r2SCAN gives a Zn atom (bonded to 4 O at 1.88 to 2.08 Å) in a-InGaZnO4 (low density, 4.75 g/cc) (no defects, quench #7) (remark: such values missed their lab check; a learned potential made the glass) a quadrupole coupling C_Q of ⁶⁷Zn of -25.3 MHz and a field-gradient asymmetry η of 0.26.

LAK on r²SCAN geometries predicts that a Zn atom (bonded to 4 O at 1.94 to 2.02 Å) in amorphous In-Zn oxide (In:Zn = 1:3) (defect-free, quenched sample 1) (remark: such values missed their lab check; a learned potential made the glass) has a quadrupole coupling C_Q of ⁶⁷Zn of 16.1 MHz.